First-principles data

- SnSiO4 (P-421m), -0.75% biaxial strain in the (001) plane: r²SCAN calculated band gap 2.46 eV